Simulation summary

## La2H5 [I41/amd]
r2SCAN + SOC results
remark: The undoped crystal's own electrons and holes change the coefficient by 10 μV/K or more up to 10²¹ per cm³ at 300 K, up to 10²¹ at 600 K and up to 10²¹ at 900 K, and the second set's often at heavier doping and lower temperature too. Those values, of which some even have their sign reversed, hang on the overlap, and on giving electrons and holes the same relaxation time. r2SCAN can close a real gap. HSE06 gives these bands no gap
undoped conductivity over relaxation time (300 K): 110 ×10¹⁸ per Ω m s
undoped conductivity over relaxation time (600 K): 110 ×10¹⁸ per Ω m s
undoped conductivity over relaxation time (900 K): 110 ×10¹⁸ per Ω m s